First-principles data

crystal	space group	system	theory	result
Ag5Li	Pmmm	-	LDA	frequency of the lowest Γ-point optical mode (negative values denote imaginary frequencies) 39.26 cm^-1
Sn3InO	Pm-3m	+2% equibiaxial strain in (001)	SevenNet-l3i5 (machine-learned potential)	energy relative to the unstrained structure 1.591 meV atom⁻¹; avg. in-plane stress (+ = tension) 0.535 GPa
AuGeSb	P213	on the lattice of AuSnSb	HSE	computed band gap 0.0 eV
ordered PbGe0.5Sn0.5	R-3m	-	HSE	V/N 35 A^3/atom
KBaHgBi	F-43m	-	MN15-L	m_e* 0.19 m_e
AuZrAsO5	C2/c	-	r²SCAN	m_e* 0.66 m_e
ordered In0.25Al0.75P0.5Sb0.25As0.25	Amm2	-	r2SCAN0	computed band gap 1.4 eV
Cu3Al	Pmm2	-	HSEsol	density of states within about 0.2 eV of the Fermi energy 0.240 states/eV per atom; ⟨v_F⟩ 10.10 10⁵ m/s